Calculated properties

At the LDA level, (Zn, Si)-codoped w-AlN with Zn on 16.7% and Si on 16.7% of cation sites ((0001) film, -2% biaxial strain, one Al32Zn8Si8N48 SQS, lowest-barrier unconstrained switching path found, 48 f.u.) (remark: not checked against measurements) shows a ferroelectric switching barrier of 99.3 meV per formula unit. At the DD-PBE0 on HSE06 geometries level, a defect pair of a substitutional Ta impurity at the Hf site and H at an interstitial site (Ta_Hf–H_i) in polar orthorhombic hafnium dioxide (Pca2_1) (charge -3, spin 1/2, about C1 symmetry, nucleus: O with 3 Hf at 2.04 to 2.61 Å and 1 Ta at 2.11 Å, 2.11 Å from the atom with the most spin) (remark: the electron may be partly the host's own; the sign means little, as η is near 1) shows a nuclear quadrupole coupling constant of ¹⁷O of 1.67 MHz. At the HISS level, a substitutional As impurity at the O site (As_O) in monoclinic zirconium oxide (P2_1/c) (on O bonded to 3 Zr at 2.09 Å on average, magnetization 0 μB per cell at charge +3 and 1 μB per cell at charge +2, not the lowest-energy form at charge +3) (remark: it has rearranged away from the named sites; one charge is never the lowest (negative U); such barriers missed their lab check, and real ones can be far lower) shows an electron capture barrier E_b (classical, CCD, initial charge state q = +3) of 0.75 eV and an activation barrier for capture of an electron at charge +3, Marcus model of 0.14 eV. At the r2SCAN level, gallium(III) antimonide (GaSb) (F-43m) (tensile loading in the [210] direction, uniaxial stress state) shows a bond distance r_Ga–Sb (bond with the largest elongation, ε_tensile = 27.5%) of 2.932 Å. At the r2SCAN level, an O atom (bonded to 2 Ga and 1 Zn; 3.02 Å from the defect) at interstitial H (charge -1; as a hydroxyl; nearest metals Zn at 2.4 Å, Ga at 2.5 Å, Ga at 2.6 Å, Zn at 2.6 Å and Ga at 2.9 Å) in Ga-Zn-O in the amorphous phase (Ga:Zn at. ratio 1:1) (remark: not checked against measurements; a learned potential made the glass; metals trap two of the electrons; without the cell's charged background, about 0.2 eV higher per unit of positive charge; with the core hole its sign may differ) shows an initial-state ΔBE(O 1s) vs. the O mean in the defect-free film of 0.09 eV and an initial-state contribution to the O 1s binding energy shift, referenced to the same atom with no defect present of 0.01 eV. At the r2SCAN level, C on N's site next to P on Si's site in Si2N2O (Cmc21) (in its lowest form at each charge) (remark: the pair may not be bound; not checked against measurements) shows a relaxation volume for q = -2, E_F at the VBM of 16.5 Å³, a relaxation volume at charge -2, Fermi level at the bottom of the conduction band of -4.8 Å³, a strain derivative of the defect formation energy, dE_f/dε, for biaxial tension in the (001) plane, q = -2, E_F at the VBM of -275 meV/% and a dE_f/dε (uniaxial stress ∥ [100], tensile ε > 0, q = -2, E_F = E_VBM) of -76 meV/%. At the r²SCAN-D4/SMD//B3LYP-D4 with 12 explicit outer waters level, the aqueous-phase deprotonation step [As(C2O4)(OH)(H2O)] → [As(C2O4)(OH)2]⁻ + H⁺ (ligand, in any protonation state: oxalate) (remark: the same calculation in ωB97M-V/SMD missed its lab check; the method's mean absolute error on like measurements is 2.6 log units) shows a pKa (25 °C) of -4.1. At the r2SCAN level, an In atom (bonded to 6 O; 3.66 Å from the defect) at an O vacancy (charge 0; the missing O was bonded to 2 Ga and 1 Zn; nearest metals Ga at 1.5 Å, Ga at 1.6 Å, Zn at 2.2 Å, Zn at 3.6 Å and Zn at 3.6 Å) in amorphous In-Ga-Zn-O (In:Ga:Zn = 1:4:1) (remark: not checked against measurements; a learned potential made the glass; with the core hole its sign may differ) shows an initial-state ΔBE(In 1s) vs. the In mean in the defect-free film of -0.17 eV and an initial-state contribution to the In 1s binding energy shift, referenced to the same atom with no defect present of 0.15 eV. According to PBEsol, the band of the rock of CH3 bonded to N (the 3rd highest in wavenumber of 4 such; 2 modes per cell) at the reacting site after the step Hf-O-H* + SiH(NMe2)3 → Hf-O-SiH(NMe2)2* + HNMe2 (earlier: HfCl4 binds at O-H and loses Cl as HCl, then H2O replaces the grafted group's Cl with OH, releasing HCl (three times)) on α-cristobalite SiO2(101) slab bearing 4.9 single silanols (≡Si-OH) per square nanometer of surface (in-plane cell area of 1.6 nm²) (remark: not checked against measurements; the product may have lower forms; rough, from few k-points) has an absolute IR intensity A per cell (E ∥ surface, both directions summed) of 4.7 km/mol. At the ωB97M-V/SMD//B3LYP-D4 level, the aqueous cleavage of the Zr-O bond of Zr(OH)3-OZr(OH)3 (a cluster model of ZrO2) by HF (1 further explicit water, etchant at 1 mol/L, a path on which the metal first binds the new group) (remark: this method missed its lab check; rough, as its top isn't a saddle; the metal has fewer neighbors than in many solids, so may react far more easily than its film; the metal may hold too few waters; ωB97M-V's barriers on metals are below measured ones; forms with a further bridge, which can be much lower, were left out) shows a ΔG‡ component at 25 °C from the electronic energy in vacuum of 43.3 kJ/mol, a ΔΔG‡_solv (continuum model, 25 °C) of 23.0 kJ/mol, a zero-point component ΔE_ZPE of the Gibbs activation energy at 25 °C of -7.0 kJ/mol, a thermal enthalpy contribution to ΔG‡ at 25 °C of -0.5 kJ/mol and an entropic component of the activation free energy (−TΔS, 25 °C) of -2.3 kJ/mol. At the rev-vdW-DF2 level, a bilayer of WSiGeN4 (N-Ge-N-W-N-Si-N from the bottom) on MoSi2N4 in AbBcBbA BcCaCcB stacking (atomic planes listed from the bottom, A/B/C for anions, layers strained to share one in-plane unit cell) (remark: not checked against measurements) shows a calculated bandgap energy of 1.4 eV. According to r²SCAN with a full core hole, an O atom (neighbours Ga at 1.88 Å (which has 4 O), Ga at 1.90 Å (4 O), Ga at 1.94 Å (4 O); 2.56 Å from the defect) at an O vacancy (charge 0; the missing O was bonded to 3 Ga; nearest metals Ga at 1.4 Å, Ga at 1.8 Å, Ga at 2.2 Å, Ga at 2.8 Å and Ga at 3.0 Å) in non-crystalline Ga2O3 (broadened by 1 eV, energy scale aligned to the experimental peak of ZnO) (remark: not checked against measurements; a learned potential made the glass) has a maximum cross-section σ_max of the 1st of 4 O K-edge absorption peaks of 1.39 Mb, an O K-edge absorption cross section at the 2nd of 4 peaks of 0.76 Mb, an O K-edge absorption cross section at the 3rd of 4 peaks of 0.80 Mb and a σ_peak (O K-edge, peak 4 of 4) of 0.51 Mb. According to rev-vdW-DF2, the reaction Al(N(CH3)2)2(EtCp)* → Al(N(CH3)2)2* + (EtCp)* on Al-terminated NiAl(100) (remark: this method missed its lab check; the barrier may be far too high, as the path may not begin at the reactant's lowest pose; an earlier saddle may be higher; no saddle was found on the path) has an apparent barrier along the proposed path, referenced to the gas-phase reactant of -3.76 eV. According to r2SCAN, an In atom (with a share of the trapped electrons; neighbours O at 2.09, 2.15, 2.16 and 2.45 Å; nearest metal Ga at 2.54 Å; 2.69 Å from the defect) at an O vacancy holding one H (charge -1; as H on metal; the missing O was bonded to 3 In and 1 Ga; nearest metals Ga at 1.8 Å, In at 2.2 Å, In at 2.4 Å, In at 2.7 Å and Ga at 2.8 Å) in amorphous In-Ga oxide (In:Ga = 1:2) (remark: not checked against measurements; a learned potential made the glass; metals trap two of the electrons, and in HSE06 such forms are almost never as stable as charge +1; includes a lasting rearrangement of the glass; without the cell's charged background, about 0.2 eV higher per unit of positive charge; with the core hole its sign may differ) has an initial-state ΔBE(In 1s) vs. the In mean in the defect-free film of -0.24 eV and an initial-state contribution to the In 1s binding energy shift, referenced to the same atom with no defect present of -0.51 eV. According to HSE06 on r²SCAN+rVV10 geometries, the nonpolar orthorhombic Pbcn polymorph of Hf0.75Zr0.25O2 at an Ga cation fraction of 12.5% and a compensating O-vacancy site fraction of 3.12% (unstressed, disorder represented by a single Hf21Zr7Ga4O62 quasirandom cell) (remark: not checked against measurements) has a relative energy with respect to the ferroelectric Pca2_1 phase of 11.4 meV per formula unit. At the r2SCAN level, Hf-site Zn near the a-HfO2/a-In3GaZn2O8 interface (site in the amorphous HfO2 film, 1.7 Å off interface 2, CN = 6 (O)) (remark: one site in one model; involves a charge at which the stack's own anions bond to each other; not converged with the cell's size; the same calculation in HSE06 missed its lab check) shows an effective correlation energy U_eff at charge state -1 of -0.33 eV. At the r²SCAN+rVV10 level, the etch step *AlBr + HBr(g) → *AlBr-Br + H (on 1 Br) (HBr splitting its H-Br bond; once the site has reacted with 1 HBr) on bare amorphous Al2O3 (at a site with one Al that starts bonded to O at 1.71, O at 1.79, O at 1.82 and Br at 2.27 Å, 1.11 nm² cell) (remark: one patch of a glass that a learned potential made; charges from the smooth valence density) shows a q_Bader(TS) summed over the atoms from the gas of -0.12 e. At the r2SCAN level, anatase TiO2 (I41/amd) with H on 0.781% of the O sites (4.6×10²⁰ cm⁻³) (periodic array of neutral dopants, at the undoped r2SCAN lattice) (remark: not checked against measurements) shows a change in the Fermi level's height above the CBM on including SOC (rigid bands of the undoped host filled with as many electrons) of 0.000 eV. At the LAK on r²SCAN geometries level, BP (space group F-43m) doped with Te to 2.7×10²¹ cm⁻³ (6.25% substitution of P) (neutral dopants arranged periodically, fixed undoped r2SCAN cell, without spin-orbit interaction) (remark: not checked against measurements) shows a valence-band shift ΔE_v relative to the undoped crystal, aligned at the host cores of -0.079 eV, a fraction of spectral weight preserved at the valence band edge of 98 %, a fraction of the valence band edge state on tellurium of 5.0 %, a ΔE_C on doping (host-core aligned) of -0.189 eV, a conduction-band-edge spectral weight after doping of 99 % and a Te character at the bottom of the conduction band of 8.8 %. At the r2SCAN level, a Zn atom (neighbours O at 1.91, 1.95 and 2.00 Å; H at 1.71 Å; nearest metal Ga at 2.82 Å; 1.71 Å from the defect) at an O vacancy holding one H (charge -1; as H on metal; the missing O was bonded to 2 In and 2 Zn; nearest metals Zn at 1.8 Å, In at 1.9 Å, In at 1.9 Å, Zn at 2.5 Å and Zn at 3.1 Å) in amorphous In-Ga-Zn oxide (In:Ga:Zn = 5:1:6) (remark: not checked against measurements; a learned potential made the glass; the structure isn't a minimum in HSE06; metals trap two of the electrons, and in HSE06 such forms are almost never as stable as charge +1; without the cell's charged background, about 0.2 eV higher per unit of positive charge; with the core hole its sign may differ) shows an initial-state ΔBE(Zn 1s) vs. the Zn mean in the defect-free film of 0.80 eV and an initial-state contribution to the Zn 1s binding energy shift, referenced to the same atom with no defect present of 0.73 eV. At the HSE06 on r²SCAN geometries level, an In atom (bonded to 5 O and 1 H; to 6 O without the defect; 2.22 Å from the defect) at an O vacancy holding one H (charge +1; as H on metal; the missing O was bonded to 3 In and 1 Ga; nearest metals In at 2.1 Å, In at 2.3 Å, In at 2.3 Å, Ga at 2.4 Å and Ga at 3.7 Å) in amorphous In-Ga-Zn oxide (In:Ga:Zn = 3:2:1) (remark: such values missed their lab check, which had only other elements; a learned potential made the glass) shows a ¹¹⁵In C_Q of 230 MHz. According to HSE06 on r²SCAN geometries, an O atom (bonded to 1 In and 2 Ga; 3.07 Å from the defect) at an O vacancy holding one H (charge +1; as H on metal; the missing O was bonded to 2 In and 2 Ga; nearest metals Ga at 2.1 Å, In at 2.2 Å, Ga at 2.4 Å, In at 2.9 Å and In at 3.4 Å) in amorphous In-Ga oxide (In:Ga = 1:1) (remark: such values missed their lab check; a learned potential made the glass; the structure isn't a minimum in HSE06) has an oxygen-17 quadrupolar coupling C_Q of 5.29 MHz. At the harmonic transition-state theory on optB88-vdW//rev-vdW-DF2 level, the reaction Ru(dmbd)(CO)3* → Ru(CH3C(CH2)C(CH2)CH2)(CO)3* + H* on Al-terminated RuAl(100) precovered with 14.9 Al per nm² (1.61 nm² cell, dmbd: 2,3-dimethylbutadiene) (remark: the same calculation in rev-vdW-DF2 missed its lab check on clean surfaces' barriers; the barrier may be far too high, as the path may not begin at the reactant's lowest pose; the layer is metastable; DFT didn't follow the whole path; may be too fast, as any rise to the separated fragments isn't counted) shows a base-10 logarithm of the reactive sticking coefficient at 300 °C of -0.1. According to r²SCAN+rVV10 + transition-state theory with a kT/h prefactor, a Ge dangling bond (backed by two Si and one Ge) near the interface of SiO2 on relaxed Si0.5Ge0.5(001) (0.5 Å into the Si0.5Ge0.5 from interface 2, total charge 0, reaction: Ge-H + HF → Ge-F + H2) (remark: one path at one site in one model; not checked against measurements) has a base-10 logarithm of the zero-point-corrected forward rate in s⁻¹ at 125 °C of -3.8 and a base-10 logarithm of the zero-point-corrected forward rate in s⁻¹ at 400 °C of 3.3.